Simulation summary

* diamond cubic elemental silicon [No. 227], C–F defect pair (C(Si)–F(i)), charge 0, spin 1/2, about Cs symmetry, nucleus: Si with 4 Si at 2.33 to 2.36 Å, 3.47 Å from the atom with the most spin, mean of 2 alike: DD-PBE0 on HSE06 geometries (remark: this charge is never the stable one; probably depends on the cell's size; the isotropic part lacks core polarization) isotropic ²⁹Si hyperfine coupling a -17.8 MHz, axial ²⁹Si hyperfine coupling b (A∥ = a + 2b) -0.27 MHz